Calculated properties

CoU2F10·8H2O in P21/c / r2SCAN+U+rVV10 / μ_0M_s 0.10 T
C12H10CuN4O11 in P-1 / r2SCAN+rVV10 / μ_0M_s 0.030 T
Co-Ni-Pd compound Co2NiPd in P4/nmm / DFT-r2SCAN / μ_0M_s 1.20 T / spin polarization at the Fermi level -63 %
V-Mn-Ir compound V2MnIr in F-43m / DFT-r2SCAN / μ_0M_s 0.42 T / spin polarization at the Fermi level -32 %
NaPuO(AsO4) in C2/c / r2SCAN+U / μ_0M_s 0.38 T
Gd7Pt3 in P63mc / DFT-r2SCAN / μ_0M_s 2.32 T / spin polarization at the Fermi level -5 %
Na2Ni(PO4)F in P21/c / r2SCAN+U / μ_0M_s 0.23 T
elpasolite Cs2NaGdCl6 / r2SCAN+rVV10 / μ_0M_s 0.27 T
Fe-Ir compound Fe3Ir4 in I4/mmm / DFT-r2SCAN / μ_0M_s 0.35 T / spin polarization at the Fermi level 8 %
strontium europium niobium oxide Sr2EuNbO6 in P2_1/c / DFT-r2SCAN / μ_0M_s 0.48 T
Mn3CoNi12 in P4/mmm / DFT-r2SCAN / μ_0M_s 1.39 T / spin polarization at the Fermi level -57 %
NiCr2S4 in Fd-3m / DFT-r2SCAN / μ_0M_s 0.40 T / spin polarization at the Fermi level 95 %
europium nickel boride Eu3Ni13B2 in P6/mmm / DFT-r2SCAN / μ_0M_s 0.85 T / spin polarization at the Fermi level 74 %
C15H15Hf in P6_3/m / r2SCAN+rVV10 / μ_0M_s 0.043 T
sodium lithium uranium sulfide Na3LiU3S8 in R-3m / DFT-r2SCAN / μ_0M_s 0.19 T
La2MnSbO7 in Imma / r2SCAN+U / μ_0M_s 0.31 T
Cr2Ni5Ru in Immm / DFT-r2SCAN / μ_0M_s 0.61 T / spin polarization at the Fermi level -14 %
BaFe(AsO4)2 in C2 / r2SCAN+U / μ_0M_s 0.41 T
potassium yttrium uranium sulfide K4YU3S8 in R-3m / r2SCAN+rVV10 / μ_0M_s 0.25 T / spin polarization at the Fermi level 100 %
rubidium magnesium vanadium bromide RbMgVBr6 in C2 / r2SCAN+U+rVV10 / μ_0M_s 0.079 T
CuSbTeO6 in P-31c / DFT-r2SCAN / μ_0M_s 0.010 T / spin polarization at the Fermi level -89 %
La5Ru2Te2 in Cmce / r2SCAN+rVV10 / μ_0M_s 0.016 T / spin polarization at the Fermi level 2 %
strontium tin vanadium fluoride SrSnVF6 in P-31c / r2SCAN+U / μ_0M_s 0.24 T
Co8NiSi4B2 in I-42m / DFT-r2SCAN / μ_0M_s 0.53 T / spin polarization at the Fermi level 19 %